Calculated properties

PH3 adsorbate on a bare m-ZrO2(-111) slab, molecularly adsorbed at 0.75 per nm² by RPBE-D3//r²SCAN+rVV10 (remark: not checked against measurements) -> adsorption energy (negative if bound) -0.59 eV
CH3CN adsorbed on N/Ti-terminated TiN(100) by optB88-vdW//rev-vdW-DF2 (remark: the same calculation in rev-vdW-DF2 missed its lab check) -> adsorption energy E_ads (negative = bound) -0.73 eV, ΔE_f (vs. CH4(g), NH3(g), H2(g)) 2.57 eV